Simulation summary

compound & symmetry & case & functional & result \\
\hline
Zn2Hg4Se3S3 & P1 & - & DFT (PBEsol) & minimum optical phonon frequency ω$_{min}$ at the Γ point (imaginary modes negative) 25.59 cm^-1 \\
Ag$_{2}$HgGeS$_{2}$TeSe & P1, triclinic & - & DFT (PBEsol) & formation energy from the elements -0.17 eV per atom \\
MgCdAt$_{4}$ & I4$_{1}$/a, tetragonal & - & DFT-LDA & formation energy from the elements -0.75 eV per atom \\
TiNbMoAl & P4mm, tetragonal & - & DFT (PBEsol) & density of electronic states g(E) within roughly 0.2 eV on either side of the Fermi level 0.486 states/eV per atom; average electron speed at the Fermi level 2.936 10⁵ m/s; Voigt–Reuss–Hill shear modulus 75.50 GPa; isotropic Young's modulus in the Voigt–Reuss–Hill (VRH) scheme 196.3 GPa; elastic stiffness constant C$_{11}$ 275.8 GPa; elastic stiffness constant C$_{12}$ 115.0 GPa \\
wurtzite MgTe & - & -2% [11$\bar{2}$0] uniaxial strain & PET-MAD-S 1.6 (machine-learned potential) & minimum optical phonon frequency ω$_{min}$ at the Γ point (imaginary modes negative) 35.56 cm^-1 \\
Hf$_{2}$ZnGa$_{5}$ & Cmmm, orthorhombic & - & r2SCAN meta-GGA & density of electronic states g(E) within roughly 0.2 eV on either side of the Fermi level 0.400 states/eV per atom \\
SnSiC & Cm & on the lattice of GeSiC & HSE06 hybrid DFT & density of electronic states g(E) within roughly 0.2 eV on either side of the Fermi level 0.153 states/eV per atom \\
CaIrSi$_{3}$ & I4mm, tetragonal & - & HSE12s & density of electronic states g(E) within roughly 0.2 eV on either side of the Fermi level 0.318 states/eV per atom \\
AuSeCl & P$\bar{1}$, triclinic & - & rVV10 & formation energy from the elements -0.25 eV per atom \\
Ag2GaBSe4 & I-4 & - & HSEsol & calculated electronic band gap 1.83 eV \\
bromellite (BeO) & - & under biaxial strain of -0.75% in the (11$\bar{2}$0) plane & PET-MAD-S 1.6+D3(BJ) (machine-learned potential) & strain energy per atom 1.305 meV atom⁻¹; average in-plane normal stress (+ tensile, − compressive) -4.042 GPa \\
CaMg$_{5}$Se$_{6}$ & C2/m, monoclinic & - & HSE06 hybrid DFT & calculated electronic band gap 3.03 eV \\